Calculated properties

According to PET-OMat-S (machine-learned potential), Ir4Sr3Ba (Pm, #6) has a V/N of 29.3 Å³/atom. At the DFT-r2SCAN level, AlPd4YMg2(11-20) surface (R-3m, #166) (6.8 Å thick film) shows a mean distance to the closest neighbouring atom of 2.651 Å, a film thickness measured between the outermost atomic centers of 4.778 Å and a shortest interatomic distance of 2.563 Å. At the DFT-PBEsol level, Ca2SrTe3 (Immm, #71) shows a V/N of 32.8 Å³/atom. At the DFT-r2SCAN level, the (100) surface of Co2Cu5 (Immm) (6.1 Å film) (remark: doubtful) shows a mean density of states in a window of roughly ±0.2 eV centred on EF of 0.451 states/eV per atom and a spin polarization P close to the Fermi level of -11.28 %. At the r2SCAN+D3(BJ) level, calcium substituting for antimony (CaSb) (3-fold site) in stibnite Sb2S3 (Pnma, #62) (1 of 16 replaced) shows a substitutional energy of -3.30 eV. At the AM05 level, sulfur substituting for boron (SB) in Pt3B (P6322, #182) (1 of 6 replaced) (remark: doubtful: it includes the strain energy of another functional's geometry) shows a substitutional energy of 2.02 eV. At the EV93 level, RhTa8(110) surface (I4/mmm, #139) (13.6 Å thick film) shows an E_vac − EF of 4.32 eV. According to DFT-PBEsol, Ca3Ir4Sn4 (I-43m) has a lowest zone-centre optic mode frequency (negative when imaginary) of 52.53 1/cm. According to optB88-vdW, Na2KRbSe2 (P4mm, #99) has a V/N of 29.7 Å³/atom. At the DFT-HSE06 level, InGaSbBi (I212121, #24) (remark: doubtful: it includes the strain energy of another functional's geometry) shows a ΔHf of -0.13 eV atom⁻¹. At the DFT (LDA) level, cobalt substituting for silicon (CoSi) (site 3 of 6) in GeSi3C (R3m, #160) (1 of 18 replaced) (remark: doubtful: it includes the strain energy of another functional's geometry) shows a substitutional energy of -0.31 eV. At the DFT-PBEsol level, NbTiO4(110) surface (I41md, #109) (4.7 Å thick film) shows an E_surf of 1.03 J m-2.